{"compound": "amorphous InGaZnO4", "system": "O atom (bonded to 1 In and 2 Ga; 3.45 Å from the defect) at an O vacancy (charge +2; the missing O was bonded to 2 In and 1 Ga; nearest metals In at 2.3 Å, In at 2.5 Å, Ga at 3.0 Å, In at 3.2 Å and Ga at 3.4 Å)", "method": "LAK on r2SCAN geometries", "remark": "such values missed their lab check; a learned potential made the glass", "quadrupole coupling C_Q of ¹⁷O [MHz]": 3.93}
{"compound": "amorphous SiO2 with 4.1 OH per nm²", "system": "etch step (*O)3SiF + HF(g) → (*O)2SiF2 + *OH (HF breaking the Si-O back bond), at a site where one Si atom starts bonded to F at 1.59, O at 1.60, O at 1.63, O at 1.63 Å, 1.45 nm² cell", "method": "transition-state theory on rev-vdW-DF2//r2SCAN+rVV10", "remark": "r2SCAN+rVV10 missed its lab check on barriers; one patch of a glass that a learned potential made; one site of one small amorphous model; the reference surface relaxed to a lower form; the surface is metastable, as it has a lower form", "log10 of the rate of crossing the barrier in s⁻¹ (from the gas at 1 Torr, per free site, 25 °C)": -7.0, "log10 of the rate of crossing the barrier in s⁻¹ (from the gas at 1 Torr, per free site, 250 °C)": -2.9, "log10 of the rate of crossing the barrier in s⁻¹ (from the gas at 1 Torr, per free site, 600 °C)": -0.6, "log10 of the rate constant of crossing the barrier in s⁻¹ (from the adsorbed state, 25 °C)": -6.1, "log10 of the rate constant of crossing the barrier in s⁻¹ (from the adsorbed state, 250 °C)": 1.8, "log10 of the rate constant of crossing the barrier in s⁻¹ (from the adsorbed state, 600 °C)": 5.9}